Calculated properties

When Nb substituting for Ti in TiMnFe4 (F-43m) (1 in 4) is calculated with r2SCAN+rVV10 (remark: doubtful), the density of states within about 0.4 eV of the Fermi energy is 0.535 states/eV per atom, the degree of spin polarisation around EF is -0.20 %, the total spin moment per cell is 46.29 Bohr magnetons and the largest single-site spin moment (m_max) is 3.646 Bohr magnetons. When As1 Ga1 In2 P2 (Cm) is calculated with SCAN+rVV10, the average electron effective mass is 0.05 mₑ. We ran SevenNet-l3i5 (machine-learned potential) on O3 S3 Si2 Sr2 (Fmmm) and found that its enthalpy of formation is -1.53 eV per atom. When In1 Nb1 Ta1 (I4mm) is calculated with r²SCAN, the enthalpy of formation is 0.01 eV per atom. When As substituting for Te (As_Te) (site 2 of 4) in Ga7 In1 S4 Te4 (P3m1) (1 in 12) is calculated with PET-OMAD-S+D3(BJ) (machine-learned potential), the substitution energy is 0.54 eV. We ran DFT-LDA on Ge1 Hg1 Se1(110) (Pmn2₁) (13.3 Å film) and found that its electron affinity (EA) is 4.72 eV. When Hf substituting for Sc (Hf_Sc) (site 2 of 5) in Sc2 Te3 (P1̄) (1 in 16) is calculated with HSE (remark: doubtful: it includes the strain energy of another functional's geometry), the substitution energy is 1.55 eV. When P substituting for Cu (P_Cu) in delafossite LaCuO₂ (R3̄m) (1 in 8) is calculated with r²SCAN, the substitution energy is -0.39 eV. We ran SOGGA on infinite-layer SrCuO2 (P4/mmm) and found that its density of states within about 0.4 eV of the Fermi energy is 0.215 states/eV per atom. When the neutral Hf vacancy (V_Hf) (site 1 of 2) in Hf3 O8 Zr1 (I4̄2m) (24-atom cell) is calculated with r²SCAN, the total spin moment per cell is 4 Bohr magnetons and the largest single-site spin moment (m_max) is 0.744 Bohr magnetons. We ran r²SCAN on Mo1 Ta4(001) (I4/mmm) (8.2 Å film) and found that its E_vac − EF is 3.93 eV. We ran PET-OMat-S (machine-learned potential) on ε-Fe₅Al₈ and found that its enthalpy of formation is -0.25 eV per atom. When Ni1 Rh1 Ru4 (P3m1) is calculated with r²SCAN, the atomic volume is 13.1 Å^3/atom. We ran PBEsol+SOC on Cu1 Pr1 Sb2 (P4/nmm) and found that its density of states within about 0.2 eV of the Fermi energy is 2.130 states/eV per atom, its largest single-site spin moment (m_max) is 1.860 Bohr magnetons and its highest atom-resolved orbital moment mL in absolute value is 2.008 Bohr magnetons. When B2 C2 La1 (P4/mbm) is calculated with r²SCAN, the density of states within about 0.4 eV of the Fermi energy is 0.183 states/eV per atom. We ran OFR2 on As2 P2 Pd2 Sr1 (Immm) (remark: doubtful: the cell and its end members may not have kept one structure) and found that its mixing enthalpy with respect to I4/mmm SrPd₂P₄ and I4/mmm SrPd₂As₄ is 26.64 meV atom⁻¹. We ran BEEF-vdW on a (112̄0)-cut slab of Ge1 Rh1 Ti1 (about 9 Å thick (on the ordered crystal's own axes), with Ir for the outermost Rh) and found that its E_vac − EF is 4.76 eV. We ran r2SCAN+rVV10 on Ti2Ni3Cu (P-3m1) and found that its density of states within about 0.2 eV of the Fermi energy is 0.846 states/eV per atom. When N5 Nb4 (I4/m) is calculated with optB86b-vdW, the density of states within about 0.4 eV of the Fermi energy is 0.248 states/eV per atom. We ran HSE on Cd substituting for Al (Cd_Al) in Al2 Cu1 Ru1 (Fm3̄m) (1 in 16) and found that its density of states within about 0.4 eV of the Fermi energy is 0.335 states/eV per atom. We ran HSE on Hf1 Pt1 Sr1(100) (P4/nmm) (4.7 Å film) (remark: doubtful: it includes the strain energy of another functional's geometry) and found that its surface energy σ is 0.95 J/m^2. We ran r²SCAN on a neutral Ga-on-Au antisite (Ga_Au) in Au1 Ga2 La1 (R3̄m) (32-atom cell) and found that its average outward displacement of the defect's nearest neighbors is 0.029 Å and its largest host-atom relaxation distance is 0.034 Å. When As1 Ga3 In1 Sb3 (Amm2) is calculated with GGA-PBEsol, the atomic volume is 28.5 Å^3/atom. When the (100) surface of Ca3Ag2 (P4/mbm) (16.0 Å film) is calculated with r2SCAN+SOC, the surface energy σ is 0.69 J/m^2.